a-InZnO (In:Zn = 5:1), In atom (neighbours O at 2.02, 2.14, 2.21, 2.22, 2.37 and 2.51 Å; nearest metal In at 3.25 Å; 4.41 Å from the defect) at an O vacancy with one H 2.5 Å away (charge 0; as H on metal; the missing O was bonded to 3 In and 1 Zn; the metals nearest to the vacant site are In at 2.0 Å, In at 2.4 Å, In at 2.5 Å, In at 2.5 Å and Zn at 3.7 Å) by HSE06 on r²SCAN geometries (remark: not checked against measurements; a learned potential made the glass; it may ionize in a larger cell; this method's Ga and In couplings were 30 to 70% too small in two measured radicals; the isotropic part lacks core polarization; this form is never the stable one in HSE06) → ¹¹⁵In isotropic hyperfine coupling constant 62.8 MHz, smallest-magnitude principal value of the ¹¹⁵In hyperfine tensor 60.6 MHz, intermediate-magnitude principal value of the ¹¹⁵In hyperfine tensor 61.0 MHz, principal hyperfine parameter A$_{ii}$ of ¹¹⁵In (largest in magnitude) 66.9 MHz
amorphous InGaZnO$_{4}$ surface with 6.9 OH groups per nm², band of the O-Zn stretch of Zn bonded to two O (mixed with the In-O stretch of O bonded to Ga, In and Zn; one mode per cell) at the reacting site after the step O-H* + O-ZnEt* → (O)2Zn* + C2H6 (earlier: ZnEt2 binds at O-H and loses Et as C2H6), 1.2 nm² surface cell by PBEsol (remark: one small patch, and a learned potential made the glass; the product may have lower forms) → mean length of the bonds involved in the stretch 1.812 angstrom
ordered GeSe$_{0.75}$S$_{0.25}$ (P$\bar{1}$), tin substituting for selenium (Sn$_{\mathrm{Se}}$), chemically ordered alloy, 2i site, 3 Ge neighbors, mean bond length 2.57 Å by HSE06 (remark: a charge may not be stable; a lower state may be missing) → photoluminescence linewidth at 300 K for recombination of a valence-band hole with the defect in charge state -1 0.25 eV
the reaction SiH2I2* → SiHI2* + H* on Si-terminated NbSi2(10-12) precovered with 6.5 Br per nm², 1.53 nm² cell by optB88-vdW//rev-vdW-DF2 (remark: the same calculation in rev-vdW-DF2 missed its lab check on clean surfaces' barriers; the surface itself rearranges; the layer rearranges into a higher form than its reference, and a lower one may exist; the barrier may be far too high, as the top wasn't joined to the reactant; no saddle, as the path falls straight to the products) → activation energy along the proposed path, from the adsorbed reactant 1.37 eV, proposed-path peak energy vs. separately adsorbed products 1.04 eV, E$_{a}$,app along the proposed path (gas-phase reactant as reference) 0.76 eV
pristine Ir(111), band of the symmetric B-F stretch of F bonded to B (one mode per cell) at the reacting site before the step F* + BF2* → BF3 (earlier: BF3 dissociates at its bond to F), 1.0 nm² surface cell by r²SCAN+rVV10 → mean length of the bonds involved in the stretch 1.324 angstrom, interatomic force constant along the bond axis, from the Cartesian Hessian 32.4 eV/Å²
amorphous In2O3, reaction In-O + CH3OH → In-OCH3 + H-O of one molecule with one In-O bond, at one 2.23 Å bond picked for a low transition state, with the attacked In bonded to 5 O, and the leaving O to 4 In at angles of 95°, 109° and 111° to the bond by r²SCAN+rVV10 (remark: this method missed its lab check on reaction energies; a learned potential made the glass; other bonds change too; the search is unsure in glasses with a metal; the molecule falls apart with no barrier; includes a lasting rearrangement of the glass) → ΔG of reaction at 25 °C, 1 bar per gas 2.22 eV, ΔG of reaction at 400 °C, 1 bar per gas 3.02 eV, ΔG of reaction at 900 °C, 1 bar per gas 4.04 eV
the reaction CHCCHCCO* → CHCCHC* + CO* on Rh(100) by RPBE//rev-vdW-DF2 (remark: not checked against measurements) → energy of reaction with all species adsorbed separately -0.80 eV
Al$_{3}$Sc (scandium trialuminide) (Pm$\bar{3}$m), free-standing 1.3 nm thick (110) film, 9 atomic layers, Al-terminated on both sides, ordered H adlayer of 4.2 atoms/nm² on the top surface, T = 300 K, transport along [1$\bar{1}$0] by RPBE on rescaled r²SCAN geometries (remark: not checked against measurements) → width-normalised ballistic conductance for a chemical potential shift of -0.2 eV 7.50 G₀/nm, width-normalised ballistic conductance for a chemical potential shift of -0.1 eV 7.98 G₀/nm, width-normalised ballistic conductance for a chemical potential shift of +0.1 eV 7.63 G₀/nm, width-normalised ballistic conductance for a chemical potential shift of +0.2 eV 7.58 G₀/nm
an extra Ge atom in amorphous SiOCN with 11% H, charge 0, mean over cells' lowest sites by r²SCAN+rVV10 on r²SCAN geometries (remark: not checked against measurements; the glass is a bond-switching model) → formation energy in the Ge-rich limit (bulk Ge reference) 1.36 eV, solution energy referenced to the isolated Ge atom -2.70 eV
CoCp2 adsorbed on Co/Si-terminated CoSi(100) precovered with 5.1 CH3 per nm², supercell area of 1.56 nm² by rev-vdW-DF2 (remark: this method missed its lab check on clean surfaces) → E$_{ads}$ (negative if bound) -0.84 eV, E$_{ads}$ − E$_{ads}$(clean surface), positive if weaker 0.57 eV
an adlayer of P(CH3)3 on Al/Cu-terminated η2-CuAl(001) (axes b < c < a), 1.23 nm² cell by RPBE//rev-vdW-DF2 (remark: not checked against measurements) → mean energy of adsorption per adsorbed species at 0.8 nm⁻² (more negative = stronger binding, zero = unbound) -0.62 eV, mean energy of adsorption per adsorbed species at 1.6 nm⁻² (more negative = stronger binding, zero = unbound) -0.49 eV, mean energy of adsorption per adsorbed species at 2.4 nm⁻² (more negative = stronger binding, zero = unbound) -0.31 eV, mean energy of adsorption per adsorbed species at 3.2 nm⁻² (more negative = stronger binding, zero = unbound) 0.04 eV
ScF$_{3}$(100) at its fivefold site, reaction Sc* + 3 F* + DME(g) → Sc vacancy + ScF3(DME)(g) (DME = 1,2-dimethoxyethane) at a top Sc atom (originally bonded to 5 F), 1.62 nm² supercell by r²SCAN+rVV10 (remark: not checked against measurements; includes a rearrangement of the surface; the vacancy's form may be peculiar to r2SCAN+rVV10) → overall reaction energy per atom removed 3.41 eV
single hydrogen atom on an unsupported h-BN monolayer missing one boron atom, at the saddle point for passage through the sheet by RPBE-D3(0) on r²SCAN+rVV10 geometries (remark: the top is no saddle, but the path's highest minimum) → m$_{opp}$,max within the PAW sphere 0.53 μB, μ$_{max}$ (PAW sphere) 0.53 μB
TiSi2 (Cmcm), dissolved V, rich limits set by the pure elements or spontaneous vacancies, ignoring other compounds by PBEsol on r²SCAN geometries (remark: the same calculation in r2SCAN missed its lab check; this route is in doubt) → activation energy for Ti-vacancy-mediated diffusion at equilibrium under Ti-rich conditions, referenced to the most stable site 8.68 eV, activation energy for Ti-vacancy-mediated diffusion at equilibrium under Si-rich conditions, referenced to the most stable site 5.59 eV
gas-phase ion-pair formation e⁻ + WCl4(OiPr)2 → WCl4(OiPr)⁻ + OiPr⁺ (rearranged) + e⁻ by PBE0-D3(BJ)//ωB97X-D3(BJ) (remark: not checked against measurements) → thermodynamic energy threshold E$_{thr}$ at 0 K 5.89 eV
aqueous-phase hydrolysis of the Sn-O linkage by H$_{3}$O⁺ in the Sn(OH)-OSnOH cluster representing SnO, 3 additional explicit water molecules, 1 M etchant, hydrolysis by LC-ωPBE-D3(BJ)/SMD//B3LYP-D4 (remark: this method missed its lab check; no saddle was found, so a constrained structure stands in for it; includes the metal's uptake of water; the metal may hold too few waters; forms with a further bridge, which can be much lower, were left out) → Gibbs energy of the transition state relative to the separated reactants (Sn-O forms and Sn-O breaks, 25 °C) -71.3 kJ/mol
O-site C near the a-Al$_{2}$O$_{3}$/a-InGaZnO$_{4}$ interface, depth in a-InGaZnO$_{4}$ = 6.9 Å, relative to interface 1 by HISS (remark: one site in one model; a metastable level in HSE06; includes a wider rearrangement of the stack; an unsure charge correction; the same calculation in HSE06 missed its lab check) → E(+5/+4) − E$_{V}$, with E$_{V}$ of amorphous InGaZnO$_{4}$ 2.15 eV
bare Cu(111), O atom (bonded to C and Ti, and to Cu of the surface; one of 2 alike) of intact adsorbed Ti(OMe)4, coverage 1.14 per nm² by RPBE ΔSCF on r²SCAN+rVV10 geometries (remark: its lab check passed, but had no case like this) → E$_{B}$(O 1s) (E$_{F}$ = 0, calibrated to one experimental line) 531.58 eV
Al$_{3}$Zr (zirconium trialuminide) (I4/mmm), carbon–vacancy complex (C$_{\mathrm{i}}$–v$_{\mathrm{Al}}$), vacancy on the 4e Al site, in a hole beside the vacant site, D023 structure by r²SCAN (remark: not checked against measurements) → formation energy relative to that of off-center C on Al's site, at the 4e Al site -0.40 eV, relative formation energy of C (most stable site = 0) under extreme Al-rich conditions, at which a native defect forms at no energy cost 1.84 eV, relative formation energy of C (most stable site = 0) under extreme Zr-rich conditions, at which a native defect forms at no energy cost 0.81 eV, E$_{f}$ − E$_{f}$,min for C sites at mid-range chemical potentials 1.28 eV
wurtzite GaN with Ca on 16.7% of the cation sites and Zr on 16.7% of the cation sites, (0001) film at 0% biaxial strain, one quasi-random Ga32Ca8Zr8N48 cell by r²SCAN+rVV10 → effective coordination number of Ga 3.9, average bond length of Ga 1.963 angstrom, effective coordination number of Ca 4.0, average bond length of Ca 2.289 angstrom, effective coordination number of Zr 4.0, average bond length of Zr 2.069 angstrom
elementary step SiH$_{2}$Cl$_{2}$* → SiHCl$_{2}$* + H* on the F-precovered (5.1 per nm²) Si-terminated PtSi(011) surface, axes b < a < c, supercell area of 1.58 nm² by r²SCAN+rVV10//rev-vdW-DF2 (remark: not checked against measurements) → energy of reaction with all species adsorbed separately -0.12 eV
N at the transition state for diffusion into the ferromagnetic Ni(111) surface, N coverage 2.1 atoms/nm², between the most stable subsurface sites at depths of up to 2.15 Å and 2.15–4.3 Å by rev-vdW-DF2 → maximal displacement magnitude among host atoms 0.26 angstrom, E$_{strain}$(host) 1.15 eV
Al$_{7}$BN$_{8}$ (Cm), niobium substituting for boron (Nb$_{\mathrm{B}}$), ordered alloy by r²SCAN with HSE06 band edges (remark: less sure for a partly filled d or f shell; the carriers may be the host's own; a charge may not be stable; the host's gap may be too narrow) → ε(0/1−) − E$_{v}$ 4.68 eV, E$_{c}$ − ε(0/1−) 0.40 eV
clean monoclinic HfO$_{2}$($\bar{1}$11) surface, one impact of a neutral 50 eV Xe atom, θ$_{i}$ = 0°, aimed at a spot 0.1 Å from the highest-lying Hf atom, trajectory line 1.69 Å from O lying at the top and 0.10 Å from Hf lying 0.9 Å below the top, T = 0 K, depth counted down from the host's highest atom, negative above it by r²SCAN molecular dynamics (remark: one trajectory, not a mean) → increase in potential energy at t = 1.3 fs -0.03 eV, increase in potential energy at t = 8.9 fs -0.06 eV, increase in potential energy at t = 16.5 fs 0.03 eV, increase in potential energy at t = 24.1 fs 0.94 eV, increase in potential energy at t = 31.9 fs 7.16 eV, increase in potential energy at t = 41.3 fs 31.42 eV
zinc-blende gallium monophosphide (F$\bar{4}$3m), magnesium–vacancy complex (Mg$_{\mathrm{Ga}}$–v$_{\mathrm{Ga}}$), lowest-energy structure taken separately for each charge by HSE06 (remark: the pair may not be bound; an unsure charge correction; not checked against measurements) → ΔV$_{rel}$ (q = -4, E$_{F}$ = E$_{V}$) -3.8 Å³, relaxation volume of the defect with charge -4, electron chemical potential at the CBM 9.1 Å³
adlayer of hfac on Al/Cu-terminated θ-CuAl2(101), 1.88 nm² cell, hfac: hexafluoroacetylacetonate by RPBE//rev-vdW-DF2 (remark: not checked against measurements) → ΔE$_{f}$ per adsorbate at θ = 1.1 nm⁻² (ref. H$_{2}$O(g), CH$_{4}$(g), HF(g), H$_{2}$(g)) 10.89 eV, ΔE$_{f}$ per adsorbate at θ = 1.6 nm⁻² (ref. H$_{2}$O(g), CH$_{4}$(g), HF(g), H$_{2}$(g)) 10.80 eV
a-InGaO (In:Ga = 1:1), Ga atom (bonded to 4 O; to 5 O without the defect; 2.65 Å from the defect) at an O vacancy with one H 3.2 Å away (charge -1; as H on metal; the missing O was bonded to 3 In and 1 Ga; the metals nearest to the vacant site are Ga at 1.7 Å, In at 1.8 Å, In at 2.5 Å, Ga at 3.6 Å and Ga at 3.7 Å) by r²SCAN (remark: not checked against measurements; a learned potential made the glass; metals trap two of the electrons, and in HSE06 such forms are almost never as stable as charge +1; without the cell's charged background, about 0.2 eV higher per unit of positive charge; with the core hole its sign may differ) → Ga 1s binding energy shift without final-state effects, relative to the Ga average in the defect-free film 0.24 eV, change in the atom's initial-state Ga 1s binding energy on introducing the defect 0.28 eV
monoclinic zirconium oxide, titanium substituting for zirconium (Ti$_{\mathrm{Zr}}$), N↑ − N↓ equivalent to 0 μB at q = 0 and 1 μB at q = -1 by r²SCAN (remark: from an extrapolated curve; such barriers missed their lab check, and real ones can be far lower) → height of the crossing point above the initial-state minimum in the configuration coordinate diagram, electron capture at q = 0 0.00 eV, Marcus barrier for electron capture in charge state 0 0.00 eV
SiH(CH$_{3}$)$_{3}$(ads) on F-precovered Ru(0001) with an F areal density of 11.8 × 10^14 cm⁻², supercell area of 1.02 nm² by RPBE//rev-vdW-DF2 (remark: the same calculation in rev-vdW-DF2 missed its lab check on clean surfaces) → E$_{ads}$ (negative if bound) 0.30 eV
amorphous phase of In-Ga-Zn-O with 1:3:2 cation stoichiometry, Ga atom (bonded to 5 O; to 4 O without the defect; 3.24 Å from the defect) at an O vacancy (charge 0; the missing O was bonded to 2 In, 1 Ga and 1 Zn; nearest metals In at 1.8 Å, Zn at 1.9 Å, In at 2.3 Å, Zn at 3.2 Å and Ga at 3.2 Å) by HSE06 on r²SCAN geometries (remark: such values missed their lab check; a learned potential made the glass; includes a lasting rearrangement of the glass) → ⁷¹Ga NMR quadrupolar coupling parameter C_Q 37.5 MHz
amorphous In-Ga-Zn oxide (In:Ga:Zn = 1:1:2), H atom (neighbours Ga at 1.66 Å (which has 4 O), Zn at 1.78 Å (4 O); nearest O at 2.37 and 2.40 Å) at interstitial H (charge -1; as H on metal; nearest metals Ga at 1.7 Å, Zn at 1.8 Å, Zn at 2.3 Å, Ga at 2.4 Å and Ga at 3.5 Å) by HSE06 on r²SCAN geometries (remark: such values missed their lab check, which had only other elements; a learned potential made the glass; usually not the lowest form at this charge) → C_Q (e²qQ/h) of ²H 0.048 MHz, asymmetry parameter of the nuclear quadrupole interaction 0.30
a-GaZnO (Ga:Zn = 1:1), O atom (bonded to 1 Ga and 3 Zn; 2.52 Å from the defect) at an O vacancy (charge +2; the missing O was bonded to 1 Ga and 3 Zn; nearest metals Ga at 2.1 Å, Zn at 2.2 Å, Zn at 2.3 Å, Zn at 2.4 Å and Zn at 3.7 Å) by LAK on r²SCAN geometries (remark: such values missed their lab check; a learned potential made the glass) → NQCC C_Q for ¹⁷O 2.25 MHz